Calculations on ordered LiBr0.5Cl0.5 [P3m1, no. 156] with r²SCAN yield a Br 4p electron count per atom (filled states) of 5.7, a VBM-referenced center of mass of the occupied Br 4p partial DOS of -0.88 eV, a Cl 3p electron count per atom (filled states) of 5.8 and a VBM-referenced center of mass of the occupied Cl 3p partial DOS of -1.62 eV.
Calculations on ferroelectric CsH2AsO4 with r²SCAN yield an As 4p electron count per atom (filled states) of 1.2, a VBM-referenced center of mass of the occupied As 4p partial DOS of -4.23 eV, an O 2p electron count per atom (filled states) of 5.0 and a VBM-referenced center of mass of the occupied O 2p partial DOS of -2.05 eV.
Calculations on L12 Pt3Cu [Pm-3m, no. 221] with r²SCAN yield a Pt 5d electron count per atom (filled states) of 9.0, a normalized first moment of the occupied Pt 5d projected density of states about EF of -3.45 eV, a Cu 3d electron count per atom (filled states) of 9.7 and a normalized first moment of the occupied Cu 3d projected density of states about EF of -2.34 eV.
Calculations on Ba2Ag12Sb7 [P-3, no. 147] with r²SCAN yield a Sb 5p electron count per atom (filled states) of 4.1 and a normalized first moment of the occupied Sb 5p projected density of states about EF of -2.72 eV.
Calculations on AgTeSe3 [C2/m, no. 12] with r2SCAN+rVV10 yield an Ag 4d electron count per atom (filled states) of 9.8, a normalized first moment of the occupied Ag 4d projected density of states about EF of -3.68 eV, a Te 5s electron count per atom (filled states) of 1.9, a normalized first moment of the occupied Te 5s projected density of states about EF of -11.53 eV, a Te 5p electron count per atom (filled states) of 3.5 and a normalized first moment of the occupied Te 5p projected density of states about EF of -3.76 eV.
With r²SCAN, we obtain for Chevrel-phase SmMo6S8 a Sm 5d electron count per atom (filled states) of 1.7, a Mo 4d electron count per atom (filled states) of 5.2, a normalized first moment of the occupied Mo 4d projected density of states about EF of -2.63 eV, a S 3p electron count per atom (filled states) of 4.5 and a normalized first moment of the occupied S 3p projected density of states about EF of -3.93 eV.
Calculations on FeIrSb6 [C2/m, no. 12] with r2SCAN+rVV10 yield a Fe 3d electron count per atom (filled states) of 7.0, a normalized first moment of the occupied Fe 3d projected density of states about EF of -1.82 eV, an Ir 5d electron count per atom (filled states) of 8.2, a normalized first moment of the occupied Ir 5d projected density of states about EF of -2.99 eV, a Sb 5s electron count per atom (filled states) of 1.7 and a normalized first moment of the occupied Sb 5s projected density of states about EF of -9.31 eV.
With r²SCAN, we obtain for ZrNb4Mo5 [P4/mmm, no. 123] a Zr 4d electron count per atom (filled states) of 3.1, a normalized first moment of the occupied Zr 4d projected density of states about EF of -1.68 eV, a Nb 4d electron count per atom (filled states) of 4.2, a normalized first moment of the occupied Nb 4d projected density of states about EF of -2.06 eV, a Mo 4d electron count per atom (filled states) of 5.3 and a normalized first moment of the occupied Mo 4d projected density of states about EF of -1.87 eV.
With r²SCAN, we obtain for PdPt2Te2 [P-1, no. 2] a Te 5p electron count per atom (filled states) of 4.0 and a normalized first moment of the occupied Te 5p projected density of states about EF of -4.77 eV.
With r2SCAN+U, we obtain for CaNi2(P2O7)2 [P1, no. 1] a Ni 3d electron count per atom (filled states) of 8.1, a VBM-referenced center of mass of the occupied Ni 3d partial DOS of -2.43 eV, a P 3p electron count per atom (filled states) of 1.1, a VBM-referenced center of mass of the occupied P 3p partial DOS of -5.30 eV, an O 2p electron count per atom (filled states) of 5.0 and a VBM-referenced center of mass of the occupied O 2p partial DOS of -3.00 eV.
With r2SCAN+rVV10, we obtain for MgGa2Br8 [C2/c, no. 15] a Ga 4s electron count per atom (filled states) of 1.0, a VBM-referenced center of mass of the occupied Ga 4s partial DOS of -7.08 eV, a Ga 4p electron count per atom (filled states) of 1.6, a Br 4p electron count per atom (filled states) of 5.4 and a VBM-referenced center of mass of the occupied Br 4p partial DOS of -1.51 eV.
With r²SCAN, we obtain for Y6Pd2O [P21/c, no. 14] an Y 4d electron count per atom (filled states) of 1.9, a normalized first moment of the occupied Y 4d projected density of states about EF of -1.62 eV, a Pd 4d electron count per atom (filled states) of 9.2, a normalized first moment of the occupied Pd 4d projected density of states about EF of -3.68 eV, an O 2p electron count per atom (filled states) of 4.9 and a normalized first moment of the occupied O 2p projected density of states about EF of -5.76 eV.